HSE predicts that interstitial oxygen near the interface between amorphous Al2O3 and bixbyite In2O3(001) (2.7 Å into the amorphous Al2O3 from interface 2, bonded to 1 Al + 1 In + 1 O at charge +2, bonded to 3 Al at charge -2) (remark: one site in one model; a metastable level; its depth differs with its charge; this method missed its lab check) has a +1/0 thermodynamic transition level with respect to the VBM of bixbyite In2O3 of 1.00 eV, a transition level below conduction band of bixbyite In2O3 (+1/0) of 1.60 eV, a (+1/0) charge transition level above the VBM of amorphous Al2O3 of 0.65 eV and a trap level (+1/0) below EC of a-Al2O3 of 4.79 eV.